Compound & Space group & Case & measured & Functional & Remark & Result \\
\hline
Mo₂SeTe₃ & No. 156 & chlorine incorporated on the tellurium sublattice (site 1 of 3), 1 in every 12 substituted & - & rev-vdW-DF2 & - & energy of substitution -0.32 eV \\
epsilon-InSe & P-6m2 & neutral Se vacancy (site 1 of 2), 32-atom cell, Se-rich & - & vdW-DF-C09 & doubtful: it includes the strain energy of another functional's geometry & defect formation enthalpy ΔH_f 2.36 eV \\
(101̄0) L1₁-ordered PtCu surface & - & film 6.3 angstroms in thickness & - & PBE & - & work function 5.13 eV \\
(110) HfSnS₄ surface & No. 74 & film 5.2 angstroms in thickness & - & r2SCAN & - & surface energy per unit area 0.43 J m⁻² \\
(100) BaSrO₄ surface & No. 31 & film 10.1 angstroms in thickness & - & PBEsol & - & electron affinity 1.00 eV \\
NiFe & Pmma & (001) surface, 17.2 Å film & - & PBEsol & - & DOS within ~0.2 eV of E_F 0.827 states/eV per atom; spin polarisation of the electronic states near the Fermi level -49.90 %; largest local magnetic moment (spin contribution) 2.790 μB \\
ZnCd₃Se₄ & No. 121 & two-dimensional crystal, 3L & - & PBE+D3(BJ) & - & reciprocal of the direction-averaged inverse hole effective mass 0.417 m_e \\
MgCdSSe & No. 25 & antimony incorporated on the selenium sublattice (site 1 of 3), 1 in every 6 substituted & - & PBEsol & - & energy of substitution 3.33 eV \\
(112̄0) Ga₂AlP₂As surface & No. 156 & film 7.8 angstroms in thickness & - & PBE & - & theoretical min. direct gap 1.552 eV \\
Ga6TeSe5 & Cm & sheet, 2 layers & - & PBE+D3(BJ) & doubtful & cleavage energy 0.33 J m⁻² \\
TiNb₂TaC₄ & No. 10 & neutral tantalum on the niobium site (site 2 of 2), 32-atom simulation cell, with respect to the elemental phases & - & r2SCAN+rVV10 & - & defect formation enthalpy ΔH_f -0.14 eV \\
(001) NiCu surface & No. 12 & film 4.2 angstroms in thickness & - & AM05 & - & DOS within ~0.2 eV of E_F 1.432 states/eV per atom \\
diantimony trisulfide & No. 12 & two-dimensional crystal, 1 layer thick & bulk Sb2S3 (Pnma): smallest direct gap 1.72 eV (single crystal, direct, optical absorption) & SCAN & - & theoretical min. direct gap 1.518 eV \\
Al₅P₄As & No. 8 & neutral aluminum monovacancy (next to 1 As and 3 P), periodic cell with 30 atoms & - & PBEsol & doubtful: it relaxed to a cell whose proportions differ from the given one's by over 8% & total magnetic moment per cell 1.109 μB; largest local magnetic moment (spin contribution) 0.161 μB \\
HfZrN₂ & No. 123 & - & - & PBE & doubtful & DOS within ~0.4 eV of E_F 0.314 states/eV per atom \\
copper & - & slab model of the (110) surface, ~8 Å thick, outermost Cu replaced by Au & - & PBEsol & - & DOS within ~0.2 eV of E_F 0.323 states/eV per atom \\